Calculated properties

formula	system	method	remark	result
an adlayer of atomic B on Rh(211)	1.07 nm² cell	RPBE//rev-vdW-DF2	the surface itself rearranges	average formation energy per adsorbed species at 3.7 per square nanometre, relative to BH₃ and H₂ in the gas phase -1.75 eV; average formation energy per adsorbed species at 9.4 per square nanometre, relative to BH₃ and H₂ in the gas phase -1.69 eV; average formation energy per adsorbed species at 10.3 per square nanometre, relative to BH₃ and H₂ in the gas phase -1.67 eV; average formation energy per adsorbed species at 16.9 per square nanometre, relative to BH₃ and H₂ in the gas phase -1.39 eV; average formation energy per adsorbed species at 20.6 per square nanometre, relative to BH₃ and H₂ in the gas phase -1.30 eV; average formation energy per adsorbed species at 22.5 per square nanometre, relative to BH₃ and H₂ in the gas phase -1.28 eV
an interstitial O2 molecule in amorphous In-Ga-Zn oxide (In:Ga:Zn = 10:1:1)	at a site beside a void where it rests at charge 0 as a triplet O2 molecule, with O bonded to no metal, and O bonded to no metal	r²SCAN	a learned potential made the glass; not checked against measurements, and a related check on crystals missed; one site in one model; includes a lasting rearrangement of the glass	transition level (0/-2) below E_c -0.03 eV; double acceptor level (-1/-2) below E_c -0.24 eV